Computed values

## a-InGaZnO (In:Ga:Zn = 5:1:6), Zn atom (bonded to 4 O at 1.93 to 1.99 Å), defect-free, quenched sample 3
LAK on r2SCAN geometries results
remark: such values missed their lab check; a learned potential made the glass
⁶⁷Zn quadrupolar coupling constant C_Q: 22.3 MHz